Computed values

Q: What does HSE06 give for the (11-20) hexagonal V4GaGeC2 surface (P-6m2) (7.3 Å thick film)?
A: The calculated energy band gap is 0.00 eV.

Q: What does LDA give for tetragonal MgBeSnPbP4 (I-4)?
A: The calculated energy band gap is 0.61 eV.

Q: What does LDA give for the (110) cubic MnAuCuAl surface (F-43m) (8.6 Å thick film)?
A: The E_vac − EF is 4.68 eV.

Task: estimate the r2SCAN result for the neutral Ni_Ti defect in tetragonal Ti2MoNi9 (P4/mmm) (vs. pure elements, 48 atoms/cell).
Answer: energy of formation 0.80 eV

Task: estimate the r2SCAN result for the (100) orthorhombic ordered Cd0.8Zn0.2S0.2Te0.8 surface (Imm2) (6.7 Å thick film) (remark: doubtful: it includes the strain energy of another functional's geometry).
Answer: γ_surf 0.32 J/m^2

Task: estimate the HISS+SOC result for the (010) triclinic ordered MgPbSe1.5Te0.5 surface (P1) (4.2 Å thick film).
Answer: calculated energy band gap 2.56 eV

Task: estimate the r2SCAN result for the Ba_K defect in rhombohedral KInH (R-3m) (substituted fraction x = 1/8) (remark: doubtful).
Answer: c lattice constant 20.83 Å

Q: What does HSE06 give for the Fe_Ru defect in cubic ordered RuGe0.5Si0.5 (Fm-3m) (substituted fraction x = 1/16)?
A: The energy of substitution is 2.12 eV.

Task: estimate the OFR2 result for the Ge_Ga defect in hexagonal V3GaC2 (P63/mmc) (substituted fraction x = 1/8).
Answer: electronic DOS in a window of about ±0.4 eV centered on the Fermi energy 0.570 states/eV per atom

Task: estimate the r2SCAN result for the (11-20) rhombohedral RbHoS2 surface (R-3m) (4.0 Å thick film) (remark: not the ground state).
Answer: γ_surf 0.51 J/m^2

Task: estimate the PET-OMat-S (machine-learned potential) result for orthorhombic Zr6NbBi (Amm2).
Answer: heat of formation -0.02 eV atom⁻¹

Task: estimate the r2SCAN result for the (110) tetragonal GdCrO4 surface (I41/amd) (7.6 Å thick film).
Answer: spin polarisation in the vicinity of the Fermi level 100 % and maximum local spin moment 6.763 μB